monoclinic HfO2 (space group P21/c), Ti on Hf's site next to interstitial Li, net spin 0 μB at charge +1 and 1 μB at charge 0 / DD-r2SCAN + one-dimensional multiphonon theory with HSE06 coupling (remark: from an extrapolated curve; other routes probably dominate; depends on where the coupling is taken; such values missed their lab check badly, and real capture can be far faster) / direct multiphonon capture cross-section at 300 K (electron capture at charge +1): 9.1e-20 cm²
amorphous In-Ga-Zn-O (In:Ga:Zn = 3:2:1), Ga atom (bonded to 5 O at 1.86 to 2.16 Å), non-defective cell, melt-quench realization 8 / LAK on r2SCAN geometries (remark: such values missed their lab check; a learned potential made the glass) / quadrupole coupling C_Q of ⁷¹Ga: -17.9 MHz